Relaxed structures from a DFT study of Ir on Al's site in Al2SbAs (P-4m2)

They can include metastable forms and reference structures, such as a clean host or a free molecule. Learned potentials proposed many of the starting structures, and made any amorphous part.

A periodic cell (Al23As12IrSb12), relaxed in r2SCAN+rVV10 with forces of up to 0.15 eV/Å left:
48
Lattice="-4.1789 -8.3578 -5.9181 4.1789 -8.3578 5.9181 -8.3578 4.1789 5.9181" pbc="T T T"
Sb -4.166 -8.186 -5.77
Ir -4.168 -6.268 -4.047
As -6.404 -6.274 -3.129
Al -6.29 -8.342 -1.689
Al -2.066 -8.34 -1.66
Al -6.285 -4.214 -1.696
Al -2.069 -4.212 -1.655
Al -2.076 -12.585 -1.528
Sb -4.189 -8.34 -0.086
Sb -4.184 -4.212 -0.076
Sb -8.339 -8.349 -0.018
Sb -8.313 -4.198 -0.011
Sb 0.008 -12.7 0.151
Al -4.209 -10.421 1.535
Al -4.134 -2.113 1.525
Al -0.014 -10.47 1.644
Al -8.336 -6.281 1.598
Al -4.203 -6.285 1.556
Al 0.003 -6.271 1.589
Al -8.182 -2.098 1.56
Al 0.048 -2.066 1.635
As -10.294 -2.101 2.818
As -2.138 -10.439 2.929
As -2.105 -6.266 2.917
As -2.074 -2.104 2.92
As -6.268 -10.429 2.952
As 2.071 -10.411 3.014
As -10.399 -6.309 2.999
As -6.266 -6.299 2.987
As 2.089 -6.267 2.964
As -6.16 -2.101 2.965
Al -2.11 -8.349 4.279
Al -6.247 -4.191 4.319
Al -2.111 -4.179 4.284
Al -6.259 -0.002 4.322
Al -6.275 -12.468 4.379
Al -6.273 -8.396 4.382
Al 2.093 -8.306 4.398
Sb -4.152 -8.342 5.931
Sb -0.052 -8.341 5.912
Sb -8.356 -4.208 5.9
Sb -4.172 -4.185 5.93
Sb -0.046 -4.179 5.902
Sb -8.356 0.02 5.907
Al -4.234 -6.258 7.536
Al -0.194 -6.25 7.505
Al -4.18 -2.081 7.505
As -2.198 -6.23 8.951

A periodic cell (Al23As12IrSb12, atomic moments summing to 1.2 μB), relaxed in r2SCAN+rVV10 with forces of up to 0.12 eV/Å left:
48
Lattice="-4.1789 -8.3578 -5.9181 4.1789 -8.3578 5.9181 -8.3578 4.1789 5.9181" pbc="T T T"
As -6.271 -6.266 -2.979
Al -2.091 -12.563 -1.614
Al -6.275 -8.344 -1.604
Al -2.086 -8.349 -1.599
Al -6.28 -4.192 -1.6
Al -2.093 -4.185 -1.592
Sb -0.004 -16.582 0.024
Sb 0.012 -12.675 0.017
Sb 0.003 -8.408 0.004
Sb -4.181 -8.349 -0.014
Sb -8.371 -4.17 0.005
Sb -4.186 -4.182 -0.001
Sb 0.003 -4.132 0.005
Al -0.002 -10.521 1.625
Al -4.168 -10.446 1.564
Al -8.36 -6.261 1.589
Al -4.186 -6.271 1.591
Al -0.007 -6.269 1.577
Al -8.345 -2.085 1.598
Al -4.176 -2.089 1.586
Al 0.007 -2.022 1.629
Ir 0.005 -14.625 1.685
As -6.258 -10.449 2.924
As -2.089 -6.269 2.948
As -2.1 -10.462 2.961
As 2.098 -10.457 2.971
As -10.429 -6.264 2.977
As -6.276 -6.274 2.963
As -10.44 -2.087 2.951
As -6.256 -2.09 2.966
As -2.092 -2.078 2.963
Al -6.267 -12.514 4.304
Al -6.252 -8.383 4.301
Al -2.083 -8.361 4.304
Al 2.075 -8.345 4.308
Al -6.267 -4.183 4.317
Al -2.079 -4.177 4.307
Al -6.271 0.006 4.317
Sb -4.169 -8.363 5.908
Sb -0.003 -8.352 5.917
Sb -4.169 -4.184 5.906
Sb 0.007 -4.186 5.908
Sb -4.186 0.009 5.917
Al -4.19 -6.273 7.5
Al -0.023 -6.264 7.514
Al -4.179 -2.091 7.492
As -6.274 -2.097 8.847
As -2.114 -6.261 8.881

A periodic cell (Al23As12IrSb12, charge +2), relaxed in r2SCAN+rVV10:
48
Lattice="-4.1789 -8.3578 -5.9181 4.1789 -8.3578 5.9181 -8.3578 4.1789 5.9181" pbc="T T T"
Sb -4.169 -8.252 -5.784
As -6.27 -6.258 -3.022
Al -2.106 -12.574 -1.588
Al -6.266 -8.386 -1.633
Al -2.112 -8.391 -1.605
Al -6.262 -4.144 -1.634
Al -2.118 -4.144 -1.6
Sb -4.186 -12.509 0.001
Sb -4.198 -8.344 -0.024
Sb -8.358 -4.2 -0.009
Sb -4.203 -4.184 -0.009
Sb 0.023 -12.628 0.128
Al -8.301 -2.094 1.543
Al -4.191 -10.42 1.578
Al -8.349 -6.287 1.585
Al -4.192 -6.275 1.591
Al -0.004 -6.261 1.599
Al -4.196 -2.099 1.583
Ir 0.004 -14.616 1.721
Al -0.006 -10.424 1.679
Al 0.006 -2.103 1.677
As -6.285 -10.43 2.943
As -2.093 -6.257 2.941
As -10.438 -2.095 2.919
As -2.122 -10.417 2.963
As 2.109 -10.407 2.993
As -10.41 -6.298 2.981
As -6.284 -6.282 2.969
As -6.269 -2.093 2.972
As -2.11 -2.104 2.952
Al -6.249 -12.484 4.303
Al -6.235 -8.378 4.308
Al -2.099 -8.327 4.301
Al 2.058 -8.304 4.338
Al -6.271 -4.188 4.311
Al -2.102 -4.184 4.307
Al -6.275 0.006 4.306
Sb -0.022 -8.35 5.943
Sb -4.17 -8.332 5.938
Sb -8.364 -4.197 5.897
Sb -4.181 -4.172 5.906
Sb -8.366 0.029 5.897
Sb -4.181 0.014 5.885
Al -4.195 -6.235 7.51
Al -0.091 -6.237 7.476
Al -4.178 -2.078 7.477
As -2.129 -6.237 8.911
As -6.255 -2.081 8.863

A periodic cell (Al23As12IrSb12, charge -2), relaxed in r2SCAN+rVV10 with forces of up to 0.11 eV/Å left:
48
Lattice="-4.1789 -8.3578 -5.9181 4.1789 -8.3578 5.9181 -8.3578 4.1789 5.9181" pbc="T T T"
Ir -4.164 -6.268 -4.138
As -6.297 -6.279 -2.981
As -2.068 -10.4 -2.927
Al -2.021 -12.555 -1.629
Al -6.267 -8.295 -1.59
Al -2.056 -8.285 -1.609
Al -6.293 -4.244 -1.598
Al -2.07 -4.235 -1.601
Sb -0.031 -16.487 0.029
Sb -4.121 -12.57 -0.013
Sb 0.021 -8.427 0.029
Sb -8.356 -8.341 0.037
Sb -4.154 -8.337 -0.004
Sb -4.173 -4.178 -0.005
Sb -8.385 -4.146 0.009
Sb 0.01 -4.109 0.04
Al 0.005 -10.606 1.581
Al -4.148 -10.457 1.554
Al -4.17 -6.254 1.598
Al 0.007 -6.27 1.568
Al -8.358 -6.228 1.607
Al -8.319 -2.083 1.641
Al -4.128 -2.084 1.593
Al 0.031 -1.941 1.602
As -6.234 -10.452 2.92
As -10.398 -2.078 2.937
As -2.081 -10.49 2.961
As 2.077 -10.501 2.972
As -2.072 -6.27 2.962
As -6.255 -6.247 2.97
As -6.202 -2.078 2.975
As -2.053 -2.055 2.983
Al -6.321 -12.515 4.329
Al -6.283 -8.376 4.304
Al -2.067 -8.383 4.312
Al 2.113 -8.378 4.301
Al -6.247 -4.168 4.332
Al -2.04 -4.167 4.32
Al -6.262 0.014 4.342
Sb -8.333 -8.603 5.928
Sb -4.17 -8.382 5.897
Sb 0.021 -8.347 5.914
Sb -4.144 -4.187 5.921
Al -4.208 -6.297 7.509
Al -4.175 -2.088 7.516
Al -0.028 -6.278 7.56
As -6.277 -2.113 8.848
As -2.143 -6.272 8.889

A periodic cell (Al23As12IrSb12, charge -2, atomic moments summing to 1.1 μB), relaxed in r2SCAN+rVV10 with forces of up to 0.17 eV/Å left:
48
Lattice="-4.1789 -8.3578 -5.9181 4.1789 -8.3578 5.9181 -8.3578 4.1789 5.9181" pbc="T T T"
Ir -4.175 -6.263 -4.032
As -6.385 -6.266 -3.043
Al -6.284 -8.309 -1.669
Al -2.063 -8.316 -1.658
Al -6.297 -4.225 -1.673
Al -2.072 -4.238 -1.662
Al -2.022 -12.54 -1.56
Sb -4.18 -8.341 -0.058
Sb -4.182 -4.193 -0.065
Sb -8.342 -8.359 0.007
Sb 0 -8.375 0.002
Sb -8.349 -4.167 -0.014
Sb -0.004 -4.164 0.002
Sb -0.006 -16.547 0.123
Sb 0 -12.702 0.116
Al -4.13 -2.101 1.544
Al -0.011 -10.507 1.56
Al -4.204 -10.433 1.552
Al -8.351 -6.251 1.59
Al -4.191 -6.264 1.56
Al 0.012 -6.266 1.584
Al -8.26 -2.095 1.6
Al 0.038 -2.032 1.561
As -2.115 -10.451 2.926
As -2.096 -6.263 2.936
As -10.328 -2.1 2.89
As -2.061 -2.083 2.931
As 2.052 -10.457 2.977
As -6.27 -10.444 2.963
As -10.427 -6.27 2.97
As -6.258 -6.271 2.968
As 2.084 -6.276 2.975
As -6.179 -2.094 2.958
Al -2.097 -8.367 4.29
Al -6.257 -4.178 4.325
Al -2.083 -4.163 4.298
Al -6.264 -0.003 4.331
Al -6.336 -12.52 4.376
Al -6.329 -8.369 4.366
Al 2.147 -8.365 4.366
Sb -4.174 -8.365 5.904
Sb -0.011 -8.345 5.894
Sb -4.163 -4.185 5.929
Sb -0.002 -4.187 5.899
Al -4.235 -6.287 7.522
Al -0.115 -6.266 7.522
Al -4.189 -2.085 7.529
As -2.174 -6.263 8.905

A periodic cell (Al23As12IrSb12, charge -1, atomic moments summing to 0.6 μB), relaxed in r2SCAN+rVV10 with forces of up to 0.13 eV/Å left:
48
Lattice="-4.1789 -8.3578 -5.9181 4.1789 -8.3578 5.9181 -8.3578 4.1789 5.9181" pbc="T T T"
Ir -4.163 -6.272 -4.073
As -6.375 -6.278 -3.064
Al -6.29 -8.318 -1.656
Al -6.3 -4.234 -1.662
Al -2.059 -12.574 -1.584
Al -2.061 -8.324 -1.639
Al -2.074 -4.23 -1.636
Sb -4.181 -8.342 -0.061
Sb -4.189 -4.198 -0.057
Sb -8.351 -8.354 -0.001
Sb -8.352 -4.177 -0.011
Sb 0.002 -4.138 0.005
Sb -0.012 -16.506 0.078
Sb 0.005 -12.76 0.069
Al -4.189 -10.441 1.53
Al -4.139 -2.104 1.546
Al -0.013 -10.553 1.6
Al -8.353 -6.262 1.59
Al -4.197 -6.273 1.562
Al -0.001 -6.276 1.568
Al -8.248 -2.096 1.588
Al 0.035 -2.002 1.601
As -2.121 -10.467 2.931
As -6.258 -10.448 2.927
As -2.099 -6.271 2.924
As -10.326 -2.099 2.884
As -2.071 -2.08 2.935
As 2.065 -10.46 2.984
As -10.418 -6.274 2.983
As -6.268 -6.284 2.968
As -6.185 -2.097 2.961
Al -6.304 -12.499 4.346
Al -6.288 -8.394 4.337
Al -2.099 -8.369 4.28
Al 2.101 -8.345 4.342
Al -6.254 -4.189 4.317
Al -2.088 -4.174 4.285
Al -6.265 0 4.323
Sb -4.167 -8.367 5.904
Sb -0.025 -8.351 5.897
Sb -8.35 -4.24 5.919
Sb -4.165 -4.192 5.915
Sb -0.01 -4.196 5.889
Al -4.23 -6.283 7.514
Al -0.123 -6.267 7.513
Al -4.185 -2.092 7.501
As -2.176 -6.255 8.908
As -6.28 -2.104 8.856

A periodic cell (Al23As12IrSb12, charge -1, atomic moments summing to 1.8 μB), relaxed in r2SCAN+rVV10 with forces of up to 0.15 eV/Å left:
48
Lattice="-4.1789 -8.3578 -5.9181 4.1789 -8.3578 5.9181 -8.3578 4.1789 5.9181" pbc="T T T"
As -6.27 -6.268 -2.985
Al -2.058 -12.543 -1.596
Al -6.277 -8.342 -1.634
Al -2.08 -8.349 -1.623
Al -6.286 -4.197 -1.631
Al -2.085 -4.208 -1.625
Sb 0.002 -16.655 0.046
Sb 0.005 -12.608 0.042
Sb -4.183 -8.358 -0.031
Sb -8.367 -4.175 -0.011
Sb -4.184 -4.184 -0.031
Sb -0.003 -4.172 -0.003
Al -0.002 -10.482 1.58
Al -4.188 -10.446 1.569
Al -8.361 -6.263 1.583
Al -4.186 -6.27 1.569
Al 0.007 -6.271 1.583
Al -8.361 -2.096 1.6
Al -4.171 -2.098 1.569
Al 0.013 -2.067 1.581
Ir -0.003 -14.629 1.669
As -6.27 -10.454 2.949
As -2.1 -10.453 2.941
As -2.092 -6.271 2.941
As -10.452 -2.103 2.942
As -6.253 -2.097 2.949
As -2.085 -2.092 2.944
As 2.084 -10.464 2.957
As -10.44 -6.272 2.96
As -6.267 -6.271 2.951
Al -6.298 -12.543 4.323
Al -6.293 -8.367 4.321
Al -2.092 -8.366 4.301
Al 2.118 -8.372 4.324
Al -6.268 -4.183 4.315
Al -2.083 -4.178 4.304
Al -6.271 -0.008 4.317
Sb -4.18 -8.369 5.903
Sb 0.003 -8.36 5.899
Sb -8.356 -4.195 5.917
Sb -4.17 -4.188 5.912
Sb 0.007 -4.187 5.903
Sb -4.177 -0.003 5.915
Al -4.194 -6.284 7.504
Al -0.012 -6.274 7.51
Al -4.184 -2.094 7.507
As -2.105 -6.279 8.871
As -6.268 -2.1 8.875

A periodic cell (Al23As12IrSb12, charge +1, atomic moments summing to 0.6 μB), relaxed in r2SCAN+rVV10 with forces of up to 0.12 eV/Å left:
48
Lattice="-4.1789 -8.3578 -5.9181 4.1789 -8.3578 5.9181 -8.3578 4.1789 5.9181" pbc="T T T"
Sb -4.165 -8.237 -5.796
Ir -4.172 -6.273 -4.141
As -6.341 -6.275 -3.08
Al -6.279 -8.375 -1.668
Al -6.273 -4.185 -1.672
Al -2.089 -12.587 -1.565
Al -2.09 -8.376 -1.639
Al -2.093 -4.187 -1.634
Sb -4.194 -8.355 -0.064
Sb -4.194 -4.206 -0.054
Sb -8.331 -4.206 -0.015
Sb 0.022 -12.669 0.122
Al -4.2 -10.431 1.548
Al -8.239 -2.1 1.542
Al -4.165 -2.116 1.543
Al -8.34 -6.292 1.585
Al -4.196 -6.288 1.562
Al -0.001 -6.275 1.587
Al 0.026 -2.096 1.649
Al -0.008 -10.456 1.652
As -6.273 -10.438 2.942
As -2.128 -10.436 2.935
As -2.1 -6.273 2.92
As -10.363 -2.107 2.861
As -2.094 -2.114 2.928
As 2.091 -10.419 2.994
As -10.404 -6.313 2.981
As -6.271 -6.297 2.968
As -6.214 -2.107 2.96
Al -6.256 -12.487 4.333
Al -6.249 -8.392 4.334
Al -2.103 -8.348 4.283
Al -6.252 -4.198 4.309
Al -2.106 -4.193 4.287
Al -6.263 -0.008 4.308
Al 2.076 -8.316 4.358
Sb -0.035 -8.355 5.916
Sb -4.16 -8.342 5.924
Sb -8.358 -4.21 5.889
Sb -4.172 -4.185 5.912
Sb -0.025 -4.175 5.899
Sb -8.359 0.015 5.892
Sb -4.169 0.001 5.888
Al -4.21 -6.254 7.516
Al -0.14 -6.253 7.48
Al -4.177 -2.089 7.487
As -2.158 -6.243 8.923
As -6.262 -2.093 8.866

A periodic cell (Al47As24IrSb24), relaxed in r2SCAN+rVV10:
96
Lattice="0 8.3578 11.8363 8.3578 -12.5367 0 8.3578 12.5367 0" pbc="T T T"
Sb 8.36 -4.254 0.018
Sb 4.177 -4.176 0.011
Sb 12.544 -4.177 0.009
Sb 4.21 0.003 -0.001
Sb 8.36 -0.015 0.006
Sb 4.219 4.183 0.001
Sb 8.36 4.2 0.007
Sb 12.503 4.181 0.004
Sb 8.362 8.429 0.015
Sb 8.361 -12.319 0.146
Sb 8.358 -8.571 0.148
Al 8.361 -6.35 1.641
Al 4.191 -2.082 1.599
Al 8.362 -2.124 1.598
Al 12.532 -2.084 1.599
Al 4.342 2.093 1.583
Al 8.361 2.094 1.597
Al 12.379 2.091 1.585
Al 4.191 6.268 1.601
Al 8.359 6.305 1.601
Al 12.529 6.267 1.6
Al 8.36 10.529 1.634
Ir 8.362 -10.444 1.907
As 2.232 2.097 2.82
As 14.489 2.095 2.822
As 6.256 -6.269 2.97
As 10.465 -6.268 2.972
As 6.277 -2.095 2.968
As 10.445 -2.096 2.969
As 6.34 2.093 3.006
As 10.38 2.093 3.009
As 6.275 6.273 2.971
As 10.443 6.275 2.97
As 6.259 10.449 2.969
As 10.462 10.449 2.966
Al 6.269 -4.181 4.336
Al 10.451 -4.181 4.337
Al 2.108 0.035 4.266
Al 6.28 -0.011 4.343
Al 10.435 -0.012 4.344
Al 14.612 0.036 4.269
Al 14.608 4.15 4.281
Al 2.114 4.151 4.282
Al 6.268 8.361 4.334
Al 10.452 8.361 4.334
Al 6.277 4.192 4.352
Al 10.438 4.193 4.352
Sb 8.362 -8.353 5.873
Sb 8.359 -4.17 5.927
Sb 4.17 0.013 5.914
Sb 8.357 -0.018 5.948
Sb 12.547 0.013 5.915
Sb 4.176 4.174 5.94
Sb 12.543 4.173 5.937
Sb 4.183 8.357 5.935
Sb 8.361 8.366 5.924
Sb 12.538 8.36 5.933
Sb 8.363 12.56 5.859
Sb 8.358 4.174 5.957
Al 8.36 -6.27 7.508
Al 8.359 -2.097 7.546
Al 4.196 2.081 7.54
Al 8.36 2.071 7.546
Al 12.525 2.082 7.54
Al 4.164 6.273 7.54
Al 8.36 6.275 7.524
Al 12.557 6.275 7.537
Al 4.192 10.457 7.519
Al 8.36 10.479 7.485
Al 12.527 10.46 7.517
Al 8.361 14.637 7.477
As 6.257 -2.088 8.891
As 10.46 -2.086 8.889
As 6.285 2.052 8.928
As 10.435 2.053 8.928
As 2.067 6.3 8.915
As 6.272 6.252 8.885
As 10.449 6.255 8.884
As 14.652 6.3 8.914
As 6.285 10.458 8.875
As 10.435 10.46 8.874
As 6.284 14.648 8.866
As 10.437 14.646 8.867
Al 2.089 4.193 10.247
Al 14.633 4.194 10.248
Al 6.283 8.352 10.229
Al 10.435 8.355 10.228
Al 6.287 12.56 10.226
Al 10.433 12.559 10.228
Al 6.278 -0.051 10.315
Al 10.44 -0.049 10.316
Al 6.269 4.162 10.257
Al 10.45 4.164 10.256
Al 2.077 8.406 10.305
Al 14.641 8.404 10.306
Sb 12.508 8.36 11.835

A periodic cell (Al47As24IrSb24, charge +2), relaxed in r2SCAN+rVV10:
96
Lattice="0 8.3578 11.8363 8.3578 -12.5367 0 8.3578 12.5367 0" pbc="T T T"
Sb 4.178 -4.181 0.012
Sb 8.357 -4.248 0.004
Sb 12.536 -4.183 0.01
Sb 4.183 -0.019 0.012
Sb 8.359 -0.026 0.009
Sb 12.532 -0.02 0.012
Sb 4.182 4.197 0.014
Sb 8.358 4.2 0.018
Sb 12.532 4.198 0.013
Sb 8.359 8.413 0.009
Sb 8.358 -12.395 0.098
Sb 8.356 -8.501 0.098
Al 4.185 -2.105 1.609
Al 8.356 -2.13 1.6
Al 12.527 -2.106 1.609
Al 4.241 2.089 1.561
Al 8.359 2.089 1.588
Al 12.476 2.09 1.558
Al 4.189 6.281 1.614
Al 8.357 6.302 1.611
Al 12.526 6.281 1.612
Ir 8.356 -10.448 1.736
Al 8.358 -6.307 1.662
Al 8.358 10.48 1.657
As 2.084 2.089 2.925
As 14.63 2.091 2.925
As 6.257 -6.259 2.973
As 10.459 -6.261 2.975
As 6.27 -2.095 2.962
As 10.44 -2.096 2.961
As 6.28 2.092 2.981
As 10.436 2.093 2.98
As 6.272 6.269 2.971
As 10.442 6.27 2.969
As 6.258 10.433 2.97
As 10.456 10.431 2.974
Al 6.263 -4.168 4.337
Al 10.449 -4.169 4.337
Al 2.069 -0.033 4.32
Al 6.265 -0.009 4.32
Al 10.445 -0.008 4.318
Al 14.648 -0.033 4.32
Al 2.078 4.207 4.332
Al 6.269 4.187 4.335
Al 10.443 4.189 4.334
Al 14.642 4.21 4.33
Al 6.268 8.345 4.343
Al 10.444 8.343 4.345
Sb 8.355 -4.18 5.916
Sb 4.172 0.016 5.91
Sb 8.357 0 5.909
Sb 12.541 0.019 5.91
Sb 4.178 4.169 5.935
Sb 8.357 4.174 5.935
Sb 12.538 4.168 5.932
Sb 4.178 8.349 5.932
Sb 8.356 8.359 5.933
Sb 12.536 8.352 5.932
Sb 8.359 12.536 5.933
Sb 8.36 16.717 5.938
Al 8.357 -6.252 7.524
Al 8.357 -2.088 7.493
Al 4.175 2.08 7.54
Al 8.357 2.076 7.516
Al 12.54 2.081 7.54
Al 4.166 6.273 7.537
Al 8.358 6.268 7.523
Al 12.55 6.274 7.533
Al 8.357 10.443 7.529
Al 4.208 10.451 7.503
Al 12.508 10.451 7.502
Al 8.357 14.625 7.53
As 6.265 -2.084 8.854
As 10.449 -2.083 8.851
As 6.284 2.072 8.899
As 10.43 2.071 8.897
As 6.266 6.248 8.885
As 10.45 6.248 8.884
As 2.067 6.282 8.907
As 14.645 6.283 8.907
As 6.27 10.448 8.895
As 10.445 10.448 8.893
As 6.271 14.635 8.894
As 10.443 14.633 8.893
Al 6.239 -0.035 10.236
Al 10.474 -0.036 10.237
Al 6.274 8.346 10.235
Al 10.441 8.347 10.234
Al 2.117 8.399 10.233
Al 14.597 8.398 10.234
Al 6.276 12.542 10.245
Al 10.436 12.541 10.243
Al 2.092 4.186 10.258
Al 6.26 4.165 10.256
Al 10.451 4.164 10.253
Al 14.622 4.187 10.259

A periodic cell (Al47As24IrSb24, charge -1, atomic moments summing to 0.6 μB), relaxed in r2SCAN+rVV10:
96
Lattice="0 8.3578 11.8363 8.3578 -12.5367 0 8.3578 12.5367 0" pbc="T T T"
Sb 8.356 -4.265 0.019
Sb 4.175 -4.175 0.007
Sb 12.539 -4.177 0.006
Sb 8.357 -0.017 0.008
Sb 8.359 4.198 -0.001
Sb 8.358 8.444 0.013
Sb 8.354 -12.281 0.09
Sb 8.356 -8.611 0.098
Al 8.358 -6.401 1.605
Al 4.177 -2.074 1.593
Al 8.359 -2.131 1.593
Al 12.54 -2.075 1.593
Al 4.276 2.089 1.6
Al 8.358 2.094 1.597
Al 12.438 2.087 1.6
Al 4.176 6.255 1.588
Al 8.358 6.309 1.586
Al 12.537 6.255 1.587
Al 8.357 10.582 1.599
Ir 8.358 -10.443 1.89
As 2.205 2.102 2.883
As 14.509 2.097 2.881
As 6.262 -6.291 2.961
As 10.452 -6.289 2.963
As 6.269 -2.096 2.96
As 10.447 -2.096 2.962
As 6.321 2.092 2.983
As 10.393 2.092 2.985
As 6.269 6.274 2.954
As 10.444 6.274 2.955
As 6.266 10.469 2.964
As 10.448 10.47 2.963
Al 6.269 -4.196 4.316
Al 10.445 -4.195 4.318
Al 6.271 -0.005 4.334
Al 10.44 -0.005 4.335
Al 2.106 0.057 4.283
Al 14.609 0.056 4.285
Al 2.109 4.133 4.297
Al 14.608 4.13 4.293
Al 6.269 4.188 4.334
Al 10.442 4.188 4.335
Al 6.267 8.369 4.313
Al 10.444 8.37 4.314
Sb 8.358 -8.361 5.883
Sb 8.356 -4.183 5.917
Sb 4.173 0.006 5.923
Sb 8.356 -0.011 5.934
Sb 12.541 0.005 5.922
Sb 4.181 4.181 5.933
Sb 8.356 4.181 5.933
Sb 12.536 4.185 5.929
Sb 4.181 8.348 5.916
Sb 8.355 8.368 5.915
Sb 12.533 8.351 5.914
Sb 8.359 12.557 5.874
Al 8.357 -6.282 7.506
Al 8.357 -2.1 7.527
Al 4.194 2.09 7.529
Al 8.358 2.085 7.529
Al 12.523 2.092 7.526
Al 4.178 6.267 7.532
Al 8.357 6.276 7.516
Al 12.537 6.27 7.529
Al 4.181 10.446 7.509
Al 12.533 10.447 7.508
Al 8.357 10.476 7.49
Al 8.358 14.634 7.49
As 6.256 -2.097 8.872
As 10.457 -2.096 8.872
As 6.28 2.068 8.909
As 10.437 2.068 8.908
As 2.078 6.286 8.891
As 6.276 6.265 8.889
As 10.438 6.266 8.887
As 14.634 6.284 8.89
As 6.276 10.452 8.872
As 10.438 10.452 8.871
As 6.275 14.64 8.87
As 10.44 14.64 8.871
Al 2.086 4.193 10.241
Al 10.443 4.169 10.249
Al 14.629 4.192 10.241
Al 6.271 8.358 10.241
Al 10.441 8.359 10.24
Al 6.272 12.55 10.231
Al 10.444 12.55 10.231
Al 6.299 -0.041 10.28
Al 10.414 -0.04 10.282
Al 6.27 4.168 10.251
Al 2.049 8.386 10.278
Al 14.662 8.383 10.274
Sb 4.181 8.367 11.825
Sb 12.532 8.366 11.824
Sb 4.19 12.524 11.825
Sb 12.526 12.523 11.826

A periodic cell (Al47As24IrSb24, charge +1, atomic moments summing to 0.6 μB), relaxed in r2SCAN+rVV10:
96
Lattice="0 8.3578 11.8363 8.3578 -12.5367 0 8.3578 12.5367 0" pbc="T T T"
Sb 4.176 -4.177 0.011
Sb 8.358 -4.247 0.009
Sb 12.539 -4.179 0.009
Sb 4.195 -0.005 0.005
Sb 8.36 -0.019 0.007
Sb 12.52 -0.008 0.006
Sb 4.201 4.191 0.009
Sb 8.36 4.202 0.013
Sb 12.519 4.19 0.008
Sb 8.36 8.423 0.011
Sb 8.359 -12.369 0.11
Sb 8.358 -8.521 0.11
Al 4.188 -2.092 1.603
Al 8.358 -2.125 1.598
Al 12.529 -2.094 1.603
Al 4.284 2.093 1.573
Al 8.36 2.092 1.592
Al 12.435 2.092 1.572
Al 4.19 6.276 1.608
Al 8.358 6.305 1.606
Al 12.527 6.276 1.606
Al 8.359 10.502 1.648
Al 8.36 -6.323 1.653
Ir 8.359 -10.444 1.796
As 2.153 2.094 2.878
As 14.564 2.094 2.879
As 6.256 -6.262 2.972
As 10.462 -6.263 2.974
As 6.273 -2.093 2.965
As 10.442 -2.094 2.964
As 6.307 2.094 2.991
As 10.411 2.094 2.991
As 6.274 6.273 2.972
As 10.442 6.273 2.97
As 6.257 10.442 2.969
As 10.459 10.442 2.97
Al 6.265 -4.172 4.337
Al 10.451 -4.172 4.337
Al 2.085 -0.001 4.298
Al 6.273 -0.007 4.33
Al 10.44 -0.007 4.33
Al 14.631 -0.001 4.299
Al 2.094 4.184 4.311
Al 6.272 4.19 4.343
Al 10.441 4.191 4.342
Al 14.626 4.184 4.309
Al 6.269 8.354 4.34
Al 10.447 8.353 4.339
Sb 8.36 -8.354 5.908
Sb 8.358 -4.174 5.921
Sb 4.171 0.015 5.911
Sb 8.358 -0.006 5.927
Sb 12.543 0.016 5.912
Sb 4.177 4.173 5.937
Sb 8.358 4.177 5.942
Sb 12.54 4.173 5.934
Sb 4.181 8.356 5.933
Sb 8.359 8.363 5.929
Sb 12.536 8.359 5.931
Sb 8.359 12.55 5.901
Al 8.358 -6.259 7.517
Al 8.357 -2.09 7.517
Al 4.184 2.082 7.538
Al 8.358 2.077 7.528
Al 12.532 2.083 7.537
Al 4.166 6.274 7.537
Al 8.358 6.272 7.523
Al 12.552 6.276 7.534
Al 4.201 10.455 7.511
Al 8.358 10.462 7.508
Al 12.517 10.458 7.509
Al 8.358 14.634 7.507
As 6.261 -2.084 8.871
As 10.454 -2.082 8.868
As 6.284 2.065 8.91
As 10.433 2.065 8.909
As 2.068 6.292 8.909
As 6.269 6.253 8.886
As 10.449 6.255 8.884
As 14.646 6.292 8.909
As 6.277 10.455 8.886
As 10.44 10.456 8.883
As 6.275 14.641 8.881
As 10.441 14.64 8.881
Al 6.278 8.352 10.233
Al 10.438 8.353 10.232
Al 6.282 12.551 10.237
Al 10.435 12.55 10.237
Al 6.256 -0.039 10.271
Al 10.461 -0.038 10.272
Al 2.09 4.191 10.252
Al 6.264 4.165 10.256
Al 10.451 4.166 10.253
Al 14.627 4.191 10.253
Al 2.1 8.403 10.265
Al 14.615 8.401 10.267

A periodic cell (Al23As12IrSb12, charge +2), relaxed in HSE06:
48
Lattice="-4.1789 -8.3578 -5.9181 4.1789 -8.3578 5.9181 -8.3578 4.1789 5.9181" pbc="T T T"
Sb -4.169 -8.232 -5.779
As -6.252 -6.257 -3.024
Al -2.106 -12.577 -1.582
Al -6.254 -8.39 -1.632
Al -2.126 -8.395 -1.601
Al -6.249 -4.14 -1.631
Al -2.13 -4.139 -1.601
Sb -4.19 -12.508 0
Sb -4.201 -8.343 -0.012
Sb -8.352 -4.207 -0.016
Sb -4.201 -4.184 0
Sb 0.026 -12.643 0.131
Al -8.31 -2.092 1.528
Al -4.19 -10.421 1.58
Al -8.347 -6.29 1.583
Al -4.192 -6.274 1.597
Al -0.005 -6.262 1.593
Al -4.204 -2.098 1.585
Ir 0.005 -14.612 1.721
Al -0.005 -10.433 1.68
Al 0.003 -2.092 1.679
As -6.285 -10.43 2.941
As -2.091 -6.259 2.941
As -10.455 -2.097 2.913
As -2.116 -2.108 2.95
As -2.12 -10.416 2.963
As 2.113 -10.403 2.991
As -10.409 -6.3 2.981
As -6.288 -6.286 2.972
As -6.283 -2.094 2.97
Al -6.248 -12.481 4.306
Al -6.233 -8.382 4.313
Al -2.1 -8.327 4.306
Al 2.058 -8.3 4.34
Al -6.27 -4.19 4.312
Al -2.105 -4.186 4.31
Al -6.273 0.007 4.307
Sb -0.022 -8.355 5.937
Sb -4.171 -8.325 5.936
Sb -8.371 -4.202 5.894
Sb -4.183 -4.171 5.91
Sb -8.372 0.036 5.894
Sb -4.172 0.015 5.88
Al -4.187 -6.233 7.511
Al -0.077 -6.241 7.466
Al -4.178 -2.076 7.473
As -2.115 -6.235 8.91
As -6.255 -2.079 8.861
